When a neutral N-on-Al antisite (site 2 of 3) in Al6N5P (P31m) (36-atom cell) is calculated with PBE0, the calculated widest gap near the Fermi level is 2.696 eV and the calculated gap between filled and empty levels is 2.696 eV.
When the (110) surface of Au-In-Sn compound AuInSn (F-43m) (11.7-Å-thick slab) is calculated with r2SCAN+SOC, the density of states within about 0.2 eV of the Fermi level is 0.432 states/eV per atom.
When an iron dopant on an indium site (site 5 of 6) in In8P5As3 (Cm) (1/16 substitution) is calculated with PET-OMat-S (machine-learned potential), the substitution energy is 1.48 eV.
When Se substituting for P (site 5 of 8) in In5Ga3P8 (Cm) (1 in 24) is calculated with DFT (r2SCAN), the calculated widest gap near the Fermi level is 0.753 eV and the calculated gap between filled and empty levels is 0.000 eV.
We ran HSEsol on the (100) surface of ScCo4Sb2 (scandium cobalt antimonide) (P42/mnm) (7.3-Å-thick slab) and found that its net magnetic moment is 1.06 μB/atom.
We ran hybrid DFT (HSE06) on a neutral missing cobalt atom (site 3 of 13) in Co-Pd compound Co13Pd (Cm) (periodic cell with 42 atoms) (remark: doubtful: the run may have ended in a false, metastable or unconverged electronic or spin state) and found that its density of states within about 0.4 eV of the Fermi level is 0.285 states/eV per atom, its spin polarisation near the Fermi level is -35.83 %, its net spin moment of the cell is 73.84 μB and its largest spin moment on one atom is 2.158 μB.
We ran HISS on a copper dopant on a platinum site (10-fold site) in MoPt2Si3 (molybdenum platinum silicide) (Pmc21) (1/8 substitution) and found that its density of states within about 0.4 eV of the Fermi level is 0.190 states/eV per atom.
We ran hybrid DFT (HSE06) on the (001) surface of IrGe4 (iridium germanide) (Ccce) (5.7-Å-thick slab) and found that its work function is 4.22 eV.